With PBEsol, we obtain for Ti2TaWN2 in P4mm a lowest q = 0 optical phonon frequency ν$_{opt}$ (minus sign if imaginary) of 77.63 cm-1.

Calculations on the indium aluminum antimonide In$_5$AlSb$_6$ in P3m1, trigonal with r²SCAN yield a volume per atom of 34.2 Å³ per atom.